First-principles data

chalcopyrite ZnSnN2 (space group I-42d) (-1% uniaxial strain along [001]) was studied in DFT (r2SCAN), where its atomic volume equals 13.5 A^3/atom.
Mo₂Si (space group P3̄1m, #162) was studied in PET-OMAD-S (machine-learned potential), where its atomic volume equals 17.2 A^3/atom.